1. monoclinic (P21/c) Hf0.5Zr0.5O2 with Si on 6.25% of the cation sites, clamped to the polar phase's (111) plane at +2% biaxial strain, in its own lowest orientation, one quasi-random Hf15Zr15Si2O64 cell: LDA (remark: not checked against measurements) shortest edge of the pseudocubic cell 4.903 Å, middle edge of the pseudocubic cell 5.088 Å, longest edge of the pseudocubic cell 5.223 Å
2. non-crystalline InGaZnO4 formed by cooling at 3 kelvin per picosecond, O atom (bonded to 3 Ga at 1.83 to 1.99 Å), defect-free, quenched sample 8: LAK on r2SCAN geometries (remark: such values missed their lab check; a learned potential made the glass) quadrupole coupling C_Q of ¹⁷O 5.16 MHz
3. HMe-amd adsorbed on Al/Sc-terminated Al3Sc(111), HMe-amd: N,N'-dimethylacetamidine: detailed balance with unit sticking on r2SCAN+rVV10//rev-vdW-DF2 (remark: the same calculation in rev-vdW-DF2 missed its lab check on binding energies) log10 of the desorption rate constant in s⁻¹ (200 °C) 0.6, log10 of the desorption rate constant in s⁻¹ (300 °C) 3.9, log10 of the desorption rate constant in s⁻¹ (400 °C) 6.2
4. anti-NiAs-type rhodium monoboride, r2SCAN structure: r2SCAN+SOC mean Fermi velocity 8.64 ×10⁵ m/s
5. SiCl4 adsorbed on the (010) surface of NiSi with mixed Ni/Si termination (lattice parameters b < a < c): RPBE//rev-vdW-DF2 (remark: the same calculation in rev-vdW-DF2 missed its lab check) adsorption energy (negative if bound) 0.28 eV, formation energy (against HCl(g), SiH4(g) and H2(g)) -2.47 eV
6. F atom adsorbed on Mo(110) at an O precoverage of 6.2 nm⁻², 1.12 nm² cell: RPBE//rev-vdW-DF2 (remark: the same calculation in rev-vdW-DF2 missed its lab check on clean surfaces) adsorption energy (negative if bound) -4.55 eV, change in adsorption energy from the clean surface (positive if weaker) 0.06 eV
7. substitutional N on one Al site 4.0 Å below the Al-terminated Al3Ta(110) surface, N relaxes off the site: r2SCAN+rVV10 on rescaled rev-vdW-DF2 geometries (remark: the same calculation in rev-vdW-DF2 missed its lab check on pure metals) substitution energy (N taken from gaseous NH3 minus 3/2 H2, Al returned to solid Al) 2.10 eV
8. gas-phase dissociative ionization e⁻ + tBuNH2 → NHtBu + H⁺ + 2 e⁻, parent molecule: tert-butylamine: CCSD(T)//ωB97X-D3(BJ) thermochemical threshold energy at 0 K 17.87 eV
9. periclase (magnesium oxide), V_{O} center, charge +2, atom: Mg with 5 O at 1.95 to 2.07 Å, 2.3 Å from the defect: r2SCAN Bader charge of Mg (ground state) 1.65 e, change in the Bader charge of Mg (from the perfect crystal) -0.02 e
10. gas-phase elimination of an atomic fluorine anion from InHFCl⁻ to leave InHCl: ωB97M-V//ωB97X-D3(BJ) (remark: not checked against measurements) dissociation energy at 0 K 3.08 eV
11. dysprosium oxide (Dy2O3) in Ia-3, #206, N_{O} center: r2SCAN with HSE06 band edges (remark: a further charge may be stable; this method missed its lab check) highest stable charge 3 e, lowest stable charge -1 e
12. gaseous VCl3(NCO), name: trichloro(isocyanato)vanadium: ωB97M-V//ωB97X-D3(BJ) (remark: not checked against measurements; far from the other functionals) adiabatic electron affinity 4.30 eV, anion vertical detachment energy 4.80 eV
13. wurtzite Zn0.67Mg0.33O with Y on 8.33% of the cation sites and compensating vacancies on 4.17% of the cation sites, stress-free, one quasi-random Zn26Mg16Y4O48 cell, uniform polarization reversal through the layered hexagonal structure: r2SCAN+rVV10 (remark: not checked against measurements; includes an atom's hop to another site) switching barrier 47.6 meV per formula unit, energy of the reversed state relative to the start, with the dopants left in place 1.7 meV per formula unit
14. clean (0001) facet of Ru, reaction C2H3O2* + H2 → AcOH + H* at a full inhibitor layer of acetic acid (bound by AcOH → C2H3O2* + ½ H2; 7.6 per nm²), 1.57 nm² cell: optB88-vdW//r2SCAN+rVV10 (remark: r2SCAN+rVV10 missed its lab check on layers' densities and losses) transition-state energy (relative to the separated reactants) 1.58 eV, reaction energy (from the separated reactants to the adsorbed products) 0.94 eV, reaction energy (from the separated reactants to the separated products) 1.76 eV, reaction energy (from the separated reactants to the separated products, with the surface annealed) 1.23 eV, desorption energy of the gaseous product 0.82 eV
15. isolated neutral Be–Ca diatomic system, lowest electronic state found, head-on collision, by centre-of-mass energy: scalar-relativistic CCSD(T) (remark: not checked against measurements; less sure, as one determinant describes the pair poorly) distance of closest approach (at 1 eV) 2.404 Å, distance of closest approach (at 3 eV) 1.943 Å, distance of closest approach (at 10 eV) 1.332 Å
16. perovskite-structured BaTiO3, (001) film at +3% biaxial strain, space group Amm2, pseudocubic axes a ≤ b: PBEsol (remark: the same calculation in r2SCAN+rVV10 missed its lab check; the cell is polar, so this may be a frozen ferroelectric's response; r2SCAN+rVV10 missed a lab check of how strain shifts anatase's soft mode) soft-mode frequency along a 143 cm-1, soft-mode frequency along b 143 cm-1, soft-mode frequency along c 158 cm-1, soft-mode share of the ionic permittivity along a 0.28, soft-mode share of the ionic permittivity along b 0.28, soft-mode share of the ionic permittivity along c 0.14